Simulation summary

According to LDA, Zn and Si co-doped wurtzite AlN (8.33% and 8.33% of cation sites, respectively) ((0001) film, -2% biaxial strain, one Al40Zn4Si4N48 SQS, single-domain) (remark: not checked against measurements) has a piezoelectric coefficient e33 of 1.19 C/m², a piezoelectric coefficient e31 of -0.76 C/m², a piezoelectric coefficient e15 of -0.50 C/m² and a clamped-film piezoelectric coefficient e31,f of -1.09 C/m².

At the r2SCAN level, polar orthorhombic (Pca21) Hf0.5Zr0.5O2 with Gd on 6.25% of the cation sites, Sc on 6.25% of the cation sites and compensating vacancies on 3.12% of the O sites (stress-free, one quasi-random Hf14Zr14Gd2Sc2O62 cell, single domain, axis 1 the long one and 3 along the polarization as counted from fluorite) (remark: not checked against measurements; the polar phase is strongly distorted; functionals disagree widely) shows a piezoelectric coefficient e33 of -0.03 C/m².

At the PBEsol level, polar orthorhombic (Pca21) HfO2 with Al on 6.25% of the cation sites and compensating vacancies on 1.56% of the O sites (single-domain (001) epitaxial film at -1% in-plane biaxial strain, single Hf30Al2O63 SQS, 1 ∥ long axis, 3 ∥ polarization defined relative to the fluorite phase) (remark: not checked against measurements) shows a piezoelectric coefficient e33 of -0.89 C/m², a piezoelectric coefficient e31 of -1.07 C/m², a piezoelectric coefficient e32 of -1.39 C/m², a piezoelectric coefficient e15 of -0.15 C/m² and a piezoelectric coefficient e24 of 0.93 C/m².

According to r²SCAN+rVV10, wurtzite GaN with Y on 33.3% of the cation sites ((0001) film at -3% biaxial strain, one quasi-random Ga32Y16N48 cell, single domain) (remark: not checked against measurements) has a piezoelectric coefficient e33 of 1.00 C/m², a piezoelectric coefficient e31 of -0.85 C/m², a piezoelectric coefficient e15 of -0.72 C/m² and a clamped-film piezoelectric coefficient e31,f of -1.32 C/m².

At the PBEsol level, wurtzite Al0.75Sc0.25N with B on 2.08% of the cation sites (stress-free, one quasi-random Al35Sc12BN48 cell, single domain) (remark: not checked against measurements) shows a piezoelectric coefficient e33 of 2.40 C/m², a piezoelectric coefficient e31 of -0.75 C/m², a piezoelectric coefficient e15 of -0.26 C/m² and a clamped-film piezoelectric coefficient e31,f of -2.14 C/m².

At the PBEsol level, polar orthorhombic (Pca21) HfO2 with In on 3.12% of the cation sites and Nb on 3.12% of the cation sites (stress-free, one quasi-random Hf30InNbO64 cell, single domain, axis 1 the long one and 3 along the polarization as counted from fluorite) (remark: not checked against measurements) shows a piezoelectric coefficient e33 of -1.34 C/m², a piezoelectric coefficient e31 of -1.71 C/m², a piezoelectric coefficient e32 of -1.43 C/m², a piezoelectric coefficient e15 of -0.25 C/m² and a piezoelectric coefficient e24 of 0.69 C/m².

At the HSE06 level, polar orthorhombic (Pca21) Hf0.5Zr0.5O2 with Lu on 12.5% of the cation sites and compensating vacancies on 3.12% of the O sites (fully relaxed (zero stress), one Hf14Zr14Lu4O62 SQS realization, single ferroelectric domain, Voigt axes 1 ∥ long lattice vector and 3 ∥ P counted from fluorite) (remark: not checked against measurements; functionals disagree widely) shows a piezoelectric coefficient e33 of -0.38 C/m².

At the PBEsol level, Be and Ge co-doped wurtzite GaN (8.33% and 8.33% of cation sites, respectively) (no applied stress, one SQS realization with cell contents Ga40Be4Ge4N48, uniformly poled (one domain)) (remark: not checked against measurements) shows a piezoelectric coefficient e33 of 0.64 C/m², a piezoelectric coefficient e31 of -0.40 C/m², a piezoelectric coefficient e15 of -0.26 C/m² and a clamped-film piezoelectric coefficient e31,f of -0.55 C/m².